Calculated properties

## gas-phase electron-impact dissociative ionization MoOF + e⁻ → O⁺ + MoF + 2e⁻
r2SCAN-D4//ωB97X-D3(BJ) results
remark: not checked against measurements
thermochemical threshold at 0 K: 20.20 eV

## the gas-phase ion-pair formation e⁻ + AlMe(NH3) → Al(NH3)⁺ + CH3⁻ + e⁻
CCSD(T)//ωB97X-D3(BJ) results
remark: not checked against measurements
thermochemical threshold at 0 K: 7.87 eV

## gas-phase dissociative electron attachment e⁻ + InMe2Ph → InMe2 + Ph⁻
B2GP-PLYP-D3(BJ)//ωB97X-D3(BJ) results
remark: not checked against measurements
thermochemical threshold at 0 K: 2.19 eV

## gas-phase dissociative electron attachment e⁻ + Si(OH)(OEt)3 → Si(OH)(OEt)2 + OEt⁻
B2GP-PLYP-D3(BJ)//ωB97X-D3(BJ) results
remark: not checked against measurements
thermochemical threshold at 0 K: 3.70 eV

## gas-phase dissociative ionization e⁻ + ZrCl3(OPh) → ZrCl2(OPh) + Cl⁺ + 2 e⁻
ωB97M-V//ωB97X-D3(BJ) results
remark: not checked against measurements
thermochemical threshold at 0 K: 17.94 eV

## the gas-phase dissociative ionization e⁻ + SiClBr → SiBr + Cl⁺ + 2 e⁻
PBE0-D3(BJ)//ωB97X-D3(BJ) results
remark: not checked against measurements
thermochemical threshold at 0 K: 17.32 eV

## gas-phase dissociative electron attachment e⁻ + Ir(MeCp)2 → Ir(MeCp)⁻ + MeCp
B2GP-PLYP-D3(BJ)//ωB97X-D3(BJ) results
remark: not checked against measurements
thermochemical threshold at 0 K: 3.87 eV

## the gas-phase dissociative electron attachment e⁻ + WH4 → WH3 + H⁻
r2SCAN-D4//ωB97X-D3(BJ) results
remark: not checked against measurements
thermochemical threshold at 0 K: 2.27 eV

## the gas-phase dissociative electron attachment e⁻ + AlMe2(NCO) → AlMe2⁻ + NCO
ωB97M-V//ωB97X-D3(BJ) results
remark: not checked against measurements
thermochemical threshold at 0 K: 4.60 eV

## gas-phase dissociative ionization e⁻ + BH(OMe) → B(OMe) + H⁺ + 2 e⁻
ωB97M-V//ωB97X-D3(BJ) results
remark: not checked against measurements
thermochemical threshold at 0 K: 15.68 eV

## gas-phase ion-pair formation e⁻ + Co(EtCp)H → CoH⁺ + EtCp⁻ + e⁻
PBE0-D3(BJ)//ωB97X-D3(BJ) results
remark: not checked against measurements
thermochemical threshold at 0 K: 9.53 eV

## dissociative ionization of gas-phase MoO2Br by electron impact to give MoOBr⁺ + O + 2e⁻
ωB97M-V//ωB97X-D3(BJ) results
remark: not checked against measurements; unsure, as CCSD(T) disagrees
thermochemical threshold at 0 K: 14.21 eV

## gas-phase dissociative electron attachment e⁻ + mmp → CH3OCH2C(CH3)2⁻ (as loosely held pieces) + O, parent molecule: 1-methoxy-2-methyl-2-propoxyl radical
B2GP-PLYP-D3(BJ)//ωB97X-D3(BJ) results
remark: not checked against measurements
thermochemical threshold at 0 K: 2.71 eV

## the gas-phase dissociative ionization e⁻ + Ni(dmamp) → Ni + dmamp⁺ (rearranged) + 2 e⁻, dmamp: 1-dimethylamino-2-methyl-2-propoxo
PBE0-D3(BJ)//ωB97X-D3(BJ) results
remark: not checked against measurements; the double hybrid and the other functionals disagree
thermochemical threshold at 0 K: 8.26 eV

## CrCl⁻ + Cl dissociation channel of electron attachment to an isolated CrCl2 molecule
CCSD(T)//ωB97X-D3(BJ) results
remark: not checked against measurements; a ground state's spin is unsure
thermochemical threshold at 0 K: 2.81 eV

## gas-phase dissociative ionization e⁻ + ScCl3(SMe2) → ScCl2(SMe2)⁺ + Cl + 2 e⁻
ωB97M-V//ωB97X-D3(BJ) results
remark: not checked against measurements
thermochemical threshold at 0 K: 11.35 eV

## dissociative ionization of gas-phase TiOI by electron impact to give TiO⁺ + I + 2e⁻
r2SCAN-D4//ωB97X-D3(BJ) results
remark: not checked against measurements
thermochemical threshold at 0 K: 10.24 eV

## gas-phase dissociative ionization e⁻ + SiMe2Cl → SiMe2⁺ + Cl + 2 e⁻
ωB97M-V//ωB97X-D3(BJ) results
remark: not checked against measurements
thermochemical threshold at 0 K: 11.44 eV

## polar dissociation of an isolated IrCl2 molecule to IrCl⁺ and Cl⁻ by electron impact
B2GP-PLYP-D3(BJ)//ωB97X-D3(BJ) results
remark: not checked against measurements
thermochemical threshold at 0 K: 9.49 eV

## dissociative ionization of gas-phase PHF by electron impact to give PH⁺ + F + 2e⁻
CCSD(T)//ωB97X-D3(BJ) results
remark: not checked against measurements
thermochemical threshold at 0 K: 14.76 eV

## the gas-phase dissociative electron attachment e⁻ + InFBr → InBr⁻ + F
PBE0-D3(BJ)//ωB97X-D3(BJ) results
remark: not checked against measurements
thermochemical threshold at 0 K: 2.13 eV

## gas-phase dissociative electron attachment e⁻ + IrCp(CO)(PF3) → Ir(CO)(PF3) + Cp⁻
PBE0-D3(BJ)//ωB97X-D3(BJ) results
remark: not checked against measurements
thermochemical threshold at 0 K: 2.59 eV

## dissociative ionization of gas-phase BF(NH2)2 by electron impact to give B(NH2)2⁺ + F + 2e⁻
PBE0-D3(BJ)//ωB97X-D3(BJ) results
remark: not checked against measurements
thermochemical threshold at 0 K: 12.90 eV

## F⁻ formation from gaseous SeO2F2 by electron-induced ion-pair dissociation, leaving a rearranged SeO2F⁺ fragment
B2GP-PLYP-D3(BJ)//ωB97X-D3(BJ) results
remark: not checked against measurements
thermochemical threshold at 0 K: 10.81 eV

## gas-phase dissociative ionization e⁻ + AlMe(NMe2)2 → Al(NMe2)2⁺ + CH3 + 2 e⁻
ωB97M-V//ωB97X-D3(BJ) results
remark: not checked against measurements
thermochemical threshold at 0 K: 9.89 eV

## gas-phase dissociative ionization e⁻ + LaCl2(NMe2) → LaCl2⁺ + NMe2 + 2 e⁻
PBE0-D3(BJ)//ωB97X-D3(BJ) results
remark: not checked against measurements
thermochemical threshold at 0 K: 9.53 eV

## polar dissociation of an isolated InCl(NH2)2 molecule to In(NH2)2⁺ and Cl⁻ by electron impact
r2SCAN-D4//ωB97X-D3(BJ) results
remark: not checked against measurements
thermochemical threshold at 0 K: 7.16 eV

## gas-phase dissociative ionization e⁻ + Si(vinyl)3 → Si(vinyl)2 + C2H3⁺ + 2 e⁻
CCSD(T)//ωB97X-D3(BJ) results
remark: not checked against measurements
thermochemical threshold at 0 K: 11.56 eV

## dissociative ionization of gas-phase CHBr3 by electron impact to give CHBr2⁺ + Br + 2e⁻
PBE0-D3(BJ)//ωB97X-D3(BJ) results
thermochemical threshold at 0 K: 10.60 eV

## gas-phase ion-pair formation e⁻ + Ta(OEt)2 → Ta(OEt)⁺ + OEt⁻ + e⁻
PBE0-D3(BJ)//ωB97X-D3(BJ) results
remark: not checked against measurements; a ground state's spin is unsure
thermochemical threshold at 0 K: 10.00 eV

## loss of H⁻ from GaH2(NH3) on gas-phase electron attachment to leave neutral GaH(NH3)
PBE0-D3(BJ)//ωB97X-D3(BJ) results
remark: not checked against measurements
thermochemical threshold at 0 K: 1.38 eV

## polar dissociation of an isolated TeO(OH)2 molecule to Te(OH)2⁺ and O⁻ by electron impact
ωB97M-V//ωB97X-D3(BJ) results
remark: not checked against measurements
thermochemical threshold at 0 K: 10.92 eV